With r2SCAN+rVV10, we obtain for the reaction O-ZnCl* + H2O → O-Zn(OH)* + HCl (co-reactant's ligand exchange; following O-H* + ZnCl2 → O-ZnCl* + HCl; the grafted Zn is bonded to one O and one OH of the surface) on α-cristobalite SiO₂(101) with a single-silanol surface concentration of 4.9 × 10¹⁴ cm⁻² (lateral cell size 1.63 nm²) a vacuum-referenced highest occupied level of the reacted slab once any volatile product has desorbed of -7.45 eV, a lowest unoccupied eigenvalue of the final-state slab (E_vac = 0, any gas-phase product removed) of -1.85 eV and a reaction-induced change in the cell's outward surface dipole, with any gaseous byproduct removed, relative to the surface before the step of 0.03 e Å.